Computed values

BEEF-vdW predicts that Pb substituting for Sn in Zr5Sn3P (space group P63/mcm) (1 in 12) (remark: doubtful: it includes the strain energy of another functional's geometry) has a substitution energy of 0.8 eV.

DFT-PBEsol predicts that Li2CdSb(110) surface (space group Fm-3m, No. 225) (d_slab = 9.5 Å) has a work function of 3.6 eV.

DFT-PBEsol predicts that a slab cut parallel to the (0001) plane of Pt2Au (thickness ≈ 14 Å, indexed as {111} in the underlying cubic cell, Pd substituted for the outermost Pt) has a work function of 5.4 eV.

DFT-PBEsol gives Zn2Se3O (space group Pn-3m, No. 224) a density of states within about 0.4 eV of the Fermi level of 0.645 states/eV per atom.

DFT-HSE06 gives Nb_Ta (site 2 of 2) in HfTi2TaN4 (space group P3m1, No. 156) (Nb doping level: 16.7%) (remark: doubtful: the cell isn't fully relaxed) a density of states within about 0.4 eV of the Fermi level of 0.278 states/eV per atom.

r²SCAN+SOC predicts that Y2SiSe(101) surface (space group I4_1/amd, No. 141) (d_slab = 10.3 Å) has a work function of 3.3 eV.

HISS predicts that SrAsH(110) surface (space group P2_1/m, No. 11) (d_slab = 12.6 Å) (remark: doubtful: it includes the strain energy of another functional's geometry) has a surface energy of 0.3 J/m2.

DFT-r2SCAN predicts that Sc3GaN4(010) surface (space group C2/m, No. 12) (d_slab = 7.8 Å) has an ionization potential of 3.7 eV.

DFT-r2SCAN gives Ta_Nb (site 2 of 2) in Nb2TiSiC4 (space group P3m1, No. 156) (1/8 substitution) a density of states within about 0.4 eV of the Fermi level of 0.406 states/eV per atom.

DFT-PBEsol gives Va_P[0] in BaMnRhP2 (space group I-4m2, No. 119) (25-atom simulation cell) a mean outward shift of the defect site's first shell of neighbours of -0.053 Å and a largest shift of a host atom of 0.103 Å.

vdW-DF3-opt2 gives CaBi2O4(001) surface (space group C2/m, No. 12) (d_slab = 6.1 Å) (remark: doubtful: it includes the strain energy of another functional's geometry) a surface energy of 0.3 J/m2.

optB88-vdW gives In_i[0] in Sr2In (space group P31m, No. 157) (Sr-rich case, periodic cell with 27 atoms) (remark: doubtful: it includes the strain energy of another functional's geometry) a formation energy of 0.2 eV.